First-principles data

monoclinic NbWS$_{3}$Se (Pm), V$_{Nb}^{0}$, 36-atom supercell
functional: HSE06+D3(BJ)
density of states N(E) averaged over approximately E$_{F}$ ± 0.4 eV: 0.319 states/eV per atom

trigonal TaWSSe$_{3}$ (P$\bar{3}$m1), V$_{S}^{0}$, 36-atom supercell
functional: rVV10
density of states N(E) averaged over approximately E$_{F}$ ± 0.4 eV: 0.403 states/eV per atom

cubic Sc$_{2}$Ir (Fd$\bar{3}$m), Hf$_{Sc}$ (6-fold site), substituted fraction x = 1/16
functional: LDA
density of states N(E) averaged over approximately E$_{F}$ ± 0.4 eV: 0.810 states/eV per atom

orthorhombic In$_{3}$N$_{2}$P (Cmc2$_{1}$)
functional: LDA
density of states N(E) averaged over approximately E$_{F}$ ± 0.4 eV: 0.060 states/eV per atom

tetragonal YTi$_{2}$Pd$_{9}$ (P4/mmm), Cu$_{Pd}$ (site 4 of 4), substituted fraction x = 1/18
functional: r²SCAN
density of states N(E) averaged over approximately E$_{F}$ ± 0.4 eV: 0.278 states/eV per atom

orthorhombic V$_{3}$SiC (Pnma), v$_{Si}^{0}$, 40-atom supercell
functional: MS-B86bl
density of states N(E) averaged over approximately E$_{F}$ ± 0.4 eV: 0.635 states/eV per atom

MgTiNi4 (F-43m), neutral Ni-on-Ti antisite, 24-atom cell
functional: TASK
density of states N(E) averaged over approximately E$_{F}$ ± 0.4 eV: 0.902 states/eV per atom

monoclinic ordered Hf$_{0.25}$Ti$_{0.75}$MoC$_{2}$ (P2/m), V$_{C}^{0}$ (site 3 of 3), 32-atom supercell
functional: GGA-PBEsol
density of states N(E) averaged over approximately E$_{F}$ ± 0.4 eV: 0.341 states/eV per atom

tetragonal Sr$_{2}$Pd$_{2}$Ag (P4/mbm), Zn$_{Pd}$, substituted fraction x = 1/12
functional: HSE06
density of states N(E) averaged over approximately E$_{F}$ ± 0.4 eV: 0.369 states/eV per atom

orthorhombic IrWO$_{5}$ (Amm2), V$_{O}^{0}$ (next to 1 Ir and 1 W), 28-atom supercell
functional: r²SCAN
density of states N(E) averaged over approximately E$_{F}$ ± 0.4 eV: 0.289 states/eV per atom

hexagonal LaNiP (P6$_{3}$/mmc), Pd$_{Ni}$, substituted fraction x = 1/12
functional: r²SCAN
density of states N(E) averaged over approximately E$_{F}$ ± 0.4 eV: 0.498 states/eV per atom

orthorhombic TiV$_{2}$Mn (Immm), neutral vanadium on the Mn site, 36-atom supercell
functional: HISS
density of states N(E) averaged over approximately E$_{F}$ ± 0.4 eV: 0.682 states/eV per atom